DFT results

Calculations on the Ti<sub>i</sub> defect in baddeleyite-type hafnia (charge +3, spin 1/2, about C1 symmetry, nucleus: O with 1 Ti at 1.97 Å and 3 Hf at 2.14 to 2.23 Å, 1.97 Å from the atom with the most spin) with DD-PBE0 on HSE06 geometries yield a ¹⁷O A<sub>iso</sub> of 2.05 MHz, an anisotropic ¹⁷O hyperfine coupling constant b (A∥ = a + 2b) of -4.07 MHz, an eQV_zz/h at the ¹⁷O nucleus of -1.33 MHz and a site spin magnetisation (Voronoi-cell integration) of 0.025 electrons.
Calculations on the Ag<sub>i</sub> defect in alpha-quartz silica [P3<sub>2</sub>21] (charge 0, spin 1/2, about C2 symmetry, nucleus: O with 2 Si at 1.61 to 1.71 Å, 2.58 Å from the atom with the most spin, mean of 2 alike) with HSE06 (remark: this charge is never the stable one) yield a ¹⁷O A<sub>iso</sub> of -119 MHz, an anisotropic ¹⁷O hyperfine coupling constant b (A∥ = a + 2b) of -22.3 MHz, an eQV_zz/h at the ¹⁷O nucleus of -4.96 MHz, a quadrupolar asymmetry parameter η<sub>Q</sub> of 0.38, a site spin magnetisation (Voronoi-cell integration) of 0.144 electrons and a s contribution to the site's PAW-sphere spin magnetisation of 0.013 electrons.
Calculations on the Cu<sub>i</sub> defect in corundum (aluminum oxide) (charge 0, spin 1/2, about C1 symmetry, nucleus: O with 3 Al at 1.80 to 1.89 Å and 1 Cu at 2.03 Å, 2.45 Å from the atom with the most spin) with PBEsol on HSE06 geometries (remark: this charge is never the stable one) yield a ¹⁷O A<sub>iso</sub> of -173 MHz, an anisotropic ¹⁷O hyperfine coupling constant b (A∥ = a + 2b) of -15.9 MHz and a site spin magnetisation (Voronoi-cell integration) of 0.112 electrons.